## orthorhombic La2O(IO3)(IO4) [Pca2_1, No. 29]
r²SCAN+D4 results
formation energy: -1.88 eV per atom

## orthorhombic TiOI2 [Imm2, No. 44]
optB86b-vdW results
formation energy: -1.56 eV per atom

## cubic MgTa3C4 (magnesium tantalum carbide) [Pm-3m, No. 221]
r²SCAN results
formation energy: -0.43 eV per atom

## hexagonal LuAlCO [P6_3mc, No. 186]
r²SCAN results
formation energy: -1.88 eV per atom

## tetragonal ZrGeO4 (zirconium orthogermanate) [I4_1/amd, No. 141]
PBEsol results
formation energy: -2.61 eV per atom

## monoclinic Li2TcN3 (lithium technetium nitride) [C2/m, No. 12]
r²SCAN results
formation energy: -0.15 eV per atom

## monoclinic Sr4CdZnP4 (strontium cadmium zinc phosphide) [P2_1/m, No. 11]
r²SCAN results
formation energy: -1.08 eV per atom

## tetragonal LaAlSn intermetallic [I4_1md, No. 109]
r²SCAN results
formation energy: -0.69 eV per atom

## orthorhombic Pb3OF4 [Imm2, No. 44]
r²SCAN results
formation energy: -2.16 eV per atom

## rhombohedral KSrH3 (potassium strontium hydride) [R3c, No. 161]
r²SCAN results
formation energy: -0.44 eV per atom

## beta-niobyl phosphate [Pnma, No. 62]
r²SCAN results
formation energy: -2.69 eV per atom

## orthorhombic CsAc2CuSeS3 [Cmcm, No. 63]
r²SCAN results
formation energy: -1.92 eV per atom

## rhombohedral CuSbBr [R-3m, No. 166]
r²SCAN+rVV10 results
formation energy: -0.23 eV per atom

## Hg(SCN)2 [C2/m]
r²SCAN+rVV10 results
formation energy: 0.28 eV per atom
measured: formation enthalpy = 48 kcal/mol (thiocyanate, single crystal)

## cubic NaPb3 intermetallic [Pm-3m, No. 221]
r²SCAN results
formation energy: -0.17 eV per atom

## pyrite-type osmium(IV) sulfide [Pa-3, No. 205]
r²SCAN results
formation energy: -0.50 eV per atom
measured: formation enthalpy = -146.02 kJ/mol (298 K)